{"compound": "Ti₂Co₄Al₃", "space_group": "No. 164", "method": "EAM (force field)", "elastic stiffness constant C11 [GPa]": 157.6, "elastic stiffness constant C12 [GPa]": 86.99, "elastic stiffness constant C13 [GPa]": 60.44, "elastic stiffness constant C33 [GPa]": 169.5, "elastic stiffness constant C44 [GPa]": 10.31}
{"compound": "Fe₇Co₃", "space_group": "No. 156", "method": "MACE-MPA-0 (machine-learned potential)", "elastic stiffness constant C11 [GPa]": 66.89, "elastic stiffness constant C12 [GPa]": 206.5, "elastic stiffness constant C13 [GPa]": 32.95, "elastic stiffness constant C33 [GPa]": 191.1, "elastic stiffness constant C44 [GPa]": 28.25}
{"compound": "AgCu₂Al₄", "space_group": "No. 166", "system": "keeping the AgCu₂Sn₄ lattice", "method": "PET-OMat-S (machine-learned potential)", "elastic stiffness constant C11 [GPa]": 47.37, "elastic stiffness constant C12 [GPa]": -4.06, "elastic stiffness constant C13 [GPa]": -10.33, "elastic stiffness constant C33 [GPa]": 43.74, "elastic stiffness constant C44 [GPa]": -10.08}
{"compound": "face-centered cubic columbium", "method": "MACE-MPA-0 (machine-learned potential)", "remark": "doubtful: the cell is unstable against strain in DFT", "elastic stiffness constant C11 [GPa]": 73.90, "elastic stiffness constant C12 [GPa]": 251.0, "elastic stiffness constant C44 [GPa]": -61.99}
{"compound": "AuVF₆", "space_group": "No. 148", "system": "keeping the AgVF₆ lattice", "method": "DFT-r2SCAN", "elastic stiffness constant C11 [GPa]": 30.28, "elastic stiffness constant C12 [GPa]": 22.50, "elastic stiffness constant C13 [GPa]": 20.67, "elastic stiffness constant C33 [GPa]": 31.07, "elastic stiffness constant C44 [GPa]": -1.29}
{"compound": "SrLa₂Nb₂O₉", "space_group": "No. 139", "method": "MACE-MPA-0 (machine-learned potential)", "elastic stiffness constant C11 [GPa]": 285.4, "elastic stiffness constant C12 [GPa]": 57.27, "elastic stiffness constant C13 [GPa]": 68.12, "elastic stiffness constant C33 [GPa]": 122.5, "elastic stiffness constant C44 [GPa]": -114.3}
{"compound": "Hf₃TiO₈", "space_group": "No. 121", "method": "SevenNet-l3i5+D3(BJ) (machine-learned potential)", "remark": "doubtful: the cell is unstable against strain in DFT", "elastic stiffness constant C11 [GPa]": 344.7, "elastic stiffness constant C12 [GPa]": 203.7, "elastic stiffness constant C13 [GPa]": 98.44, "elastic stiffness constant C33 [GPa]": 292.1, "elastic stiffness constant C44 [GPa]": -0.16}
{"compound": "RuPt₂AgIr₄", "space_group": "No. 166", "method": "MACE-MPA-0 (machine-learned potential)", "elastic stiffness constant C11 [GPa]": 294.3, "elastic stiffness constant C12 [GPa]": 254.4, "elastic stiffness constant C13 [GPa]": 159.3, "elastic stiffness constant C33 [GPa]": 238.9, "elastic stiffness constant C44 [GPa]": -44.37}
{"compound": "PdIrSi₂", "space_group": "No. 99", "method": "MACE-MPA-0 (machine-learned potential)", "elastic stiffness constant C11 [GPa]": 165.1, "elastic stiffness constant C12 [GPa]": 181.7, "elastic stiffness constant C13 [GPa]": 128.6, "elastic stiffness constant C33 [GPa]": 296.5, "elastic stiffness constant C44 [GPa]": 74.34}
{"compound": "YSb₂", "space_group": "No. 129", "system": "keeping the USb₂ lattice", "method": "MACE-MPA-0 (machine-learned potential)", "elastic stiffness constant C11 [GPa]": 99.17, "elastic stiffness constant C12 [GPa]": 74.57, "elastic stiffness constant C13 [GPa]": 42.42, "elastic stiffness constant C33 [GPa]": 100.5, "elastic stiffness constant C44 [GPa]": -41.34}
{"compound": "HfSeI₂", "space_group": "No. 160", "method": "DFT-r2SCAN", "remark": "doubtful: the cell is unstable against strain in DFT", "elastic stiffness constant C11 [GPa]": 30.74, "elastic stiffness constant C12 [GPa]": 38.92, "elastic stiffness constant C13 [GPa]": 6.98, "elastic stiffness constant C33 [GPa]": 11.50, "elastic stiffness constant C44 [GPa]": 8.95}
{"compound": "AgCl₃", "space_group": "No. 166", "method": "DFT-PBEsol", "elastic stiffness constant C11 [GPa]": 30.81, "elastic stiffness constant C12 [GPa]": 21.35, "elastic stiffness constant C13 [GPa]": 37.98, "elastic stiffness constant C33 [GPa]": 113.1, "elastic stiffness constant C44 [GPa]": -2.04}
{"compound": "TiNb₅Ge₃", "space_group": "No. 146", "method": "PET-OMat-S (machine-learned potential)", "elastic stiffness constant C11 [GPa]": 191.8, "elastic stiffness constant C12 [GPa]": 111.7, "elastic stiffness constant C13 [GPa]": 105.2, "elastic stiffness constant C33 [GPa]": 249.3, "elastic stiffness constant C44 [GPa]": 44.33}
{"compound": "ScPt₂Zn", "space_group": "No. 225", "method": "DFT-r2SCAN", "remark": "doubtful: the cell is unstable against strain in DFT", "elastic stiffness constant C11 [GPa]": 120.5, "elastic stiffness constant C12 [GPa]": 180.8, "elastic stiffness constant C44 [GPa]": 64.75}
{"compound": "Sc4Li4Te7Se", "space_group": "R3m", "method": "PET-OMAD-S (machine-learned potential)", "elastic stiffness constant C11 [GPa]": 74.25, "elastic stiffness constant C12 [GPa]": 19.98, "elastic stiffness constant C13 [GPa]": 19.65, "elastic stiffness constant C33 [GPa]": 68.39, "elastic stiffness constant C44 [GPa]": -6.00}
{"compound": "RuRhPtAl", "space_group": "No. 216", "method": "PET-OMat-S (machine-learned potential)", "elastic stiffness constant C11 [GPa]": 184.6, "elastic stiffness constant C12 [GPa]": 235.8, "elastic stiffness constant C44 [GPa]": 74.80}